Calculated properties

In the lab, MnNiSb (F-43m) shows a band gap of 0 eV (C1_b half-Heusler, metallic, no gap). With HSE06, corrected for spin-orbit coupling, we obtain for half-Heusler MnNiSb (space group F-43m) a calculated band gap of 0.0 eV.

Calculations on O'3-NaNiO2 (space group C2/m) with LDA yield a calculated band gap of 0.1 eV.